Computed values

Formula  Symmetry  Method  Remark  Result
PrAgGe  P63mc  PBE  4f moments left out  magnetic moment per atom 0.00 μ_B/atom
LiGaAs2O7  C2  r2SCAN  -  ΔH_f -1.68 eV per atom
YMoF6  Fm-3m  r2SCAN  -  ΔH_f -3.48 eV per atom
CsTaTe3  C2221  r2SCAN  -  ρ 6.20 g/cm3; cohesive energy of the solid 3.84 eV per atom; density of states at the Fermi level 0.257 per eV per atom